Calculated properties

| formula | space group | method | maximum spin moment within an atomic sphere [Bohr magnetons] |
|---|---|---|---|
| monoclinic MnSbSe₂I | #12 | r2SCAN+rVV10 | 4.42 |
| hexagonal GdIrIn | #189 | r²SCAN | 7.09 |
| orthorhombic KFeTiS₃ | #63 | r²SCAN | 3.02 |
| rhombohedral Ca₄MnF₁₀ | #166 | r2SCAN+U | 4.36 |